Simulation summary

beta-Ga2O3, magnesium on the gallium site next to carbon on the oxygen site, in its lowest form at each charge
functional: hybrid DFT (HSE06)
remark: the supercell may bias an open shell's anisotropy; not checked against measurements
change in formation energy at a hydrostatic volume change of -1.5% (charge 0): 102 meV
change in formation energy at a hydrostatic volume change of +1.5% (charge 0): -108 meV
change in formation energy at -2% biaxial strain in the (001) plane (charge 0): 113 meV
change in formation energy at +2% biaxial strain in the (001) plane (charge 0): -132 meV
change in formation energy at -1% strain under uniaxial stress along [100] (charge 0): -28 meV
change in formation energy at +1% strain under uniaxial stress along [100] (charge 0): 32 meV

ZnGaInO4 (space group P2/m, monoclinic), zinc-site vacancy next to nitrogen on the oxygen site, with its cations ordered, in its lowest form at each charge
functional: hybrid DFT (HSE06)
remark: the supercell may bias an open shell's anisotropy; not checked against measurements
change in formation energy at a hydrostatic volume change of -1.5% (charge -2, Fermi level at the valence band top): 14 meV
change in formation energy at a hydrostatic volume change of +1.5% (charge -2, Fermi level at the valence band top): -38 meV
change in formation energy at -2% biaxial strain in the (001) plane (charge -2, Fermi level at the valence band top): 302 meV
change in formation energy at +2% biaxial strain in the (001) plane (charge -2, Fermi level at the valence band top): -349 meV
change in formation energy at -1% strain under uniaxial stress along [100] (charge -2, Fermi level at the valence band top): 42 meV
change in formation energy at +1% strain under uniaxial stress along [100] (charge -2, Fermi level at the valence band top): -46 meV

alpha-Al2O3 (space group R-3c, rhombohedral), hydrogen interstitial next to magnesium on the aluminum site, in its lowest form at each charge
functional: hybrid DFT (HSE06)
remark: the supercell may bias an open shell's anisotropy; not checked against measurements
change in formation energy at a hydrostatic volume change of -1.5% (charge +2, Fermi level at the valence band top): 241 meV
change in formation energy at a hydrostatic volume change of +1.5% (charge +2, Fermi level at the valence band top): -243 meV
change in formation energy at -2% biaxial strain in the (001) plane (charge +2, Fermi level at the valence band top): 618 meV
change in formation energy at +2% biaxial strain in the (001) plane (charge +2, Fermi level at the valence band top): -223 meV
change in formation energy at -1% strain under uniaxial stress along [100] in the most favourable orientation (charge +2, Fermi level at the valence band top): 104 meV
change in formation energy at +1% strain under uniaxial stress along [100] in the most favourable orientation (charge +2, Fermi level at the valence band top): -50 meV

A-type La2O3, manganese on the lanthanum site, in its lowest form at each charge
functional: hybrid DFT (HSE06)
remark: the supercell may bias an open shell's anisotropy; not checked against measurements
change in formation energy at a hydrostatic volume change of -1.5% (charge 0): -52 meV
change in formation energy at a hydrostatic volume change of +1.5% (charge 0): 33 meV
change in formation energy at -2% biaxial strain in the (001) plane (charge 0): -52 meV
change in formation energy at +2% biaxial strain in the (001) plane (charge 0): -86 meV
change in formation energy at -1% strain under uniaxial stress along [100] in the most favourable orientation (charge 0): -23 meV
change in formation energy at +1% strain under uniaxial stress along [100] in the most favourable orientation (charge 0): -46 meV

monoclinic HfO2, hydrogen interstitial next to an oxygen-site vacancy, in its lowest form at each charge
functional: hybrid DFT (HSE06)
remark: not checked against measurements
change in formation energy at a hydrostatic volume change of -1.5% (charge -1, Fermi level at the valence band top): 22 meV
change in formation energy at a hydrostatic volume change of +1.5% (charge -1, Fermi level at the valence band top): -4 meV
change in formation energy at -2% biaxial strain in the (001) plane (charge -1, Fermi level at the valence band top): 140 meV
change in formation energy at +2% biaxial strain in the (001) plane (charge -1, Fermi level at the valence band top): -133 meV
change in formation energy at -1% strain under uniaxial stress along [100] (charge -1, Fermi level at the valence band top): 70 meV
change in formation energy at +1% strain under uniaxial stress along [100] (charge -1, Fermi level at the valence band top): -67 meV

ZrHfO4 (space group Pc, monoclinic), hydrogen interstitial next to a hydrogen interstitial, an ordered alloy, in its lowest form at each charge
functional: hybrid DFT (HSE06)
remark: not checked against measurements
change in formation energy at a hydrostatic volume change of -1.5% (charge -2, Fermi level at the valence band top): 116 meV
change in formation energy at a hydrostatic volume change of +1.5% (charge -2, Fermi level at the valence band top): -108 meV
change in formation energy at -2% biaxial strain in the (001) plane (charge -2, Fermi level at the valence band top): -21 meV
change in formation energy at +2% biaxial strain in the (001) plane (charge -2, Fermi level at the valence band top): -60 meV
change in formation energy at -1% strain under uniaxial stress along [100] (charge -2, Fermi level at the valence band top): -88 meV
change in formation energy at +1% strain under uniaxial stress along [100] (charge -2, Fermi level at the valence band top): 76 meV

MgO (space group Fm-3m), Mn on Mg's site, in its lowest form at each charge
functional: hybrid DFT (HSE06)
remark: the supercell may bias an open shell's anisotropy; not checked against measurements
change in formation energy at a hydrostatic volume change of -1.5% (charge 0): 59 meV
change in formation energy at a hydrostatic volume change of +1.5% (charge 0): -56 meV
change in formation energy at -2% biaxial strain in the (001) plane in the most favourable orientation (charge 0): 114 meV
change in formation energy at +2% biaxial strain in the (001) plane in the most favourable orientation (charge 0): -96 meV
change in formation energy at -1% strain under uniaxial stress along [110] in the most favourable orientation (charge 0): 25 meV
change in formation energy at +1% strain under uniaxial stress along [110] in the most favourable orientation (charge 0): -25 meV

m-ZrO2, nitrogen on the oxygen site next to chlorine on the oxygen site, in its lowest form at each charge
functional: hybrid DFT (HSE06)
remark: the supercell may bias an open shell's anisotropy; unreliable, as a carrier is only weakly bound; not checked against measurements
change in formation energy at a hydrostatic volume change of -1.5% (charge -1, Fermi level at the valence band top): 126 meV
change in formation energy at a hydrostatic volume change of +1.5% (charge -1, Fermi level at the valence band top): -140 meV
change in formation energy at -2% biaxial strain in the (001) plane (charge -1, Fermi level at the valence band top): 717 meV
change in formation energy at +2% biaxial strain in the (001) plane (charge -1, Fermi level at the valence band top): -549 meV
change in formation energy at -1% strain under uniaxial stress along [100] (charge -1, Fermi level at the valence band top): 62 meV
change in formation energy at +1% strain under uniaxial stress along [100] (charge -1, Fermi level at the valence band top): -69 meV

B2 AlRu (space group Pm-3m, cubic), aluminum-site vacancy
functional: DFT-PBEsol
remark: not checked against measurements
change in formation energy at a hydrostatic volume change of -1.5%: -130 meV
change in formation energy at a hydrostatic volume change of +1.5%: 120 meV
change in formation energy at -2% biaxial strain in the (001) plane: -228 meV
change in formation energy at +2% biaxial strain in the (001) plane: 107 meV
change in formation energy at -1% strain under uniaxial stress along [100]: -36 meV
change in formation energy at +1% strain under uniaxial stress along [100]: 24 meV

bixbyite In2O3 (space group Ia-3), interstitial H next to interstitial O, in its lowest form at each charge
functional: hybrid DFT (HSE06)
remark: the pair may not be bound; the supercell may bias an open shell's anisotropy; not checked against measurements
change in formation energy at a hydrostatic volume change of -1.5% (charge +2, Fermi level at the valence band top): 228 meV
change in formation energy at a hydrostatic volume change of +1.5% (charge +2, Fermi level at the valence band top): -224 meV
change in formation energy at -2% biaxial strain in the (001) plane in the most favourable orientation (charge +2, Fermi level at the valence band top): 341 meV
change in formation energy at +2% biaxial strain in the (001) plane in the most favourable orientation (charge +2, Fermi level at the valence band top): -320 meV
change in formation energy at -1% strain under uniaxial stress along [110] in the most favourable orientation (charge +2, Fermi level at the valence band top): 25 meV
change in formation energy at +1% strain under uniaxial stress along [110] in the most favourable orientation (charge +2, Fermi level at the valence band top): -93 meV

wurtzite GaN (space group P63mc, hexagonal), ruthenium on the gallium site, in its lowest form at each charge
functional: hybrid DFT (HSE06)
remark: the spin is unsure; not checked against measurements
change in formation energy at a hydrostatic volume change of -1.5% (charge -1, Fermi level at the valence band top): 135 meV
change in formation energy at a hydrostatic volume change of +1.5% (charge -1, Fermi level at the valence band top): -132 meV
change in formation energy at -2% biaxial strain in the (001) plane (charge -1, Fermi level at the valence band top): 161 meV
change in formation energy at +2% biaxial strain in the (001) plane (charge -1, Fermi level at the valence band top): -355 meV
change in formation energy at -1% strain under uniaxial stress along [100] in the most favourable orientation (charge -1, Fermi level at the valence band top): -18 meV
change in formation energy at +1% strain under uniaxial stress along [100] in the most favourable orientation (charge -1, Fermi level at the valence band top): -79 meV

rocksalt TiN (space group Fm-3m, cubic), vanadium on the titanium site
functional: DFT-PBEsol
remark: not checked against measurements
change in formation energy at a hydrostatic volume change of -1.5%: -48 meV
change in formation energy at a hydrostatic volume change of +1.5%: 47 meV
change in formation energy at -2% biaxial strain in the (001) plane: -114 meV
change in formation energy at +2% biaxial strain in the (001) plane: 88 meV
change in formation energy at -1% strain under uniaxial stress along [100]: -23 meV
change in formation energy at +1% strain under uniaxial stress along [100]: 20 meV